First-principles data

r2SCAN on r2SCAN+rVV10 geometries predicts that a C atom (bonded to O and Co; one of 2 alike) of intact adsorbed CoCp(CO)2 on dried a-SiO₂ with strained, exposed Si atoms and 1.4 free OH groups per nm² (adsorbed at an areal density of 0.69/nm²) (remark: one small patch, and a learned potential made the glass; the surface is metastable, as it has a lower form; at best metastable, as a reacted form is lower; less sure, as electrons probably drifted into a level that the hole pulls down) has an atoms-in-molecules (AIM) charge on C with the core vacancy present and its charge counted of 0.47 e and a Bader electrons gained by the adsorbate upon core-hole creation (overestimates the charge transfer) of 0.19.